Calculations on Au2CdO4 in I41/a with r2SCAN+rVV10 yield a magnetic moment of 0.00 μB per atom.
Calculations on TiMoOs2 in Fm-3m with DFT (r2SCAN) yield a density of 14.69 g/cm³, an energy above competing phases of 255 meV/atom, a cohesive energy of 6.80 eV/atom and a states at Fermi level of 1.07 per eV per atom.